InGa₃Sb₄ in Pm, neutral antimony antisite on the gallium site (Sb_Ga) (site 1 of 3), supercell of 32 atoms | HSE | theoretical width of the largest electronic gap close to EF: 0.219 eV | theoretical highest occupied to lowest unoccupied eigenvalue gap: 0.219 eV | net μ_spin per cell: 0.000 Bohr magnetons | largest local magnetic moment (spin contribution): 0.001 Bohr magnetons [experiment: undoped Ga0.75In0.25Sb (alloy, F-43m): band gap 0.5 eV (polycrystal, 300 K, electrical and optical)]